DFT results

According to PET-OMat-S (machine-learned potential), orthorhombic PtNi₄CuAl₄ [Amm2] (remark: without LO-TO splitting) has a top zone-centre optical mode of 359 cm-1.

At the SevenNet-l3i5 (machine-learned potential) level, tetragonal MoPd₇ [I4/mmm] (remark: without LO-TO splitting) shows a top zone-centre optical mode of 205 cm-1.

According to GGA-PBEsol, tetragonal TiCo₄Ge₆ [I4̄2m] (remark: without LO-TO splitting) has a top zone-centre optical mode of 353 cm-1.

At the GGA-PBEsol level, tetragonal ZrCrB [P4/nmm] (remark: without LO-TO splitting) shows a top zone-centre optical mode of 546 cm-1.

According to GGA-PBEsol, tetragonal Hf₄FeSi [P4/mcc] (remark: without LO-TO splitting) has a top zone-centre optical mode of 320 cm-1.

At the PET-OMat-S (machine-learned potential) level, trigonal IrRhCoCu [P3m1] (remark: without LO-TO splitting) shows a top zone-centre optical mode of 272 cm-1.

According to PET-OMat-S (machine-learned potential), YGeS [I4/mmm] (remark: without LO-TO splitting) has a top zone-centre optical mode of 268 cm-1.

According to PET-OMat-S+D3(BJ) (machine-learned potential), tetragonal ordered Mg₀.₄Cd₀.₆Se₀.₄Te₀.₆ [I4̄m2] (remark: without LO-TO splitting) has a top zone-centre optical mode of 294 cm-1.